Calculated properties

LDA run on BiSbTe3, sheet (remark: doubtful: it includes the strain energy of another functional's geometry) finished: E_form = -0.10 eV per atom